First-principles data

Within r2SCAN+D3(BJ), perfluoromethane phase II (pressurized to 1 GPa) is found to have a calculated E_gap of 10.70 eV.
Within PBEsol0, LaAlCl₆ (C2) is found to have a calculated E_gap of 6.49 eV.
Within PBEsol, V₁₁Co (Immm) is found to have a calculated E_gap of 0.00 eV.
WCu₅ (Amm2) ((100)-plane biaxial strain: -3%) was studied in r²SCAN, where its calculated E_gap equals 0.00 eV.
Within HSE12s, Mg3BN3 (P4/mmm) (+1.5% uniaxial strain along [001], other dimensions held) is found to have a calculated E_gap of 1.50 eV.
C5FeSe5 (C2/c) (+2% biaxial strain in the (100) plane, other dimensions held) was studied in r²SCAN, where its calculated E_gap equals 1.74 eV.
Within SCAN, platinum (Im3̄m) is found to have a calculated E_gap of 0.00 eV. Measurements on Pt (Fm-3m) find a band gap of 0 eV (a metal, no gap).
Within PBEsol, IrSb (F4̄3m) is found to have a calculated E_gap of 0.00 eV.
TiVGe₂Si₂ (F222) was studied in r²SCAN, where its calculated E_gap equals 0.00 eV.
ReWZr₂S₈ (P3m1) was studied in HSE06+D3(BJ), where its calculated E_gap equals 0.00 eV.
Within HSE06+D3, ordered TiBr₁.₅Cl₀.₅I (Pm) (+1.5% shear deformation between [001] and [010]) is found to have a calculated E_gap of 1.59 eV.
Sr2NiO4 (I4/mmm) (spins alternating (110) planes) was studied in HSE06, where its calculated E_gap equals 0.00 eV.
gallium(III) antimonide (Pa3̄) (ε_biax = +1.6% in the (111) plane, all other strains zero) was studied in PBEsol, where its calculated E_gap equals 0.00 eV. When unstrained GaSb (zincblende, F-43m) is measured, the band gap is 0.67 eV (300 K).
ordered CsLaTe₀.₅Se₁.₅ (P3m1) ((112̄0)-plane biaxial strain: +3%) was studied in GW (G0W0 from HSE06), where its calculated E_gap equals 2.77 eV.
wurtzite indium monoantimonide (uniaxial [0001] strain of -1.2%) was studied in HSE12s, where its calculated E_gap equals 0.49 eV. When unstrained InSb (sphalerite, F-43m) is measured, the band gap is 0.18 eV (at Γ).
Within HSEsol, YInTi₂O₇ (Imma) is found to have a calculated E_gap of 2.84 eV.